Simulation summary

With r²SCAN, we obtain for Re3TcC2 (space group Pmn2_1) (rich: C) a surface energy of the most stable facet and termination in the C-rich limit of 3.66 J m-2 and a Φ (lowest-energy face, lowest-energy termination, C-rich limit) of 4.94 eV.
With r²SCAN, we obtain for W6Re2PtC7 (space group R-3m) a surface energy of the most stable facet and termination in the C-rich limit of 1.86 J m-2 and a Φ (lowest-energy face, lowest-energy termination, C-rich limit) of 5.57 eV.